compound & symmetry & theory & formation energy [eV/atom] \\
\hline
La2Ag2ZnHgGa4 & C222 & DFT (PBEsol) & -0.5 \\
AgCu2Ti & I-4m2 & DFT (PBEsol) & 0.0 \\
Ga7AlAs7Bi & R3m & DFT (PBEsol) & -0.3 \\
LiSrCuCl6 & P312 & DFT (PBEsol) & -1.4 \\